Calculated properties

[DD-PBE0 on HSE06 geometries] wurtzite gallium nitride (space group P6_3mc, #186), Li-O pair (Li_Ga–O_N), charge 0, spin 1/2, about Cs symmetry, nucleus: Ga with 4 N at 1.93 to 1.95 Å, 1.94 Å from the atom with the most spin (remark: the isotropic part lacks core polarization): isotropic hyperfine parameter a(⁶⁹Ga) = -94.1 MHz, dipolar hyperfine coupling T(⁶⁹Ga) (A∥ = A_iso + 2T) = -1.24 MHz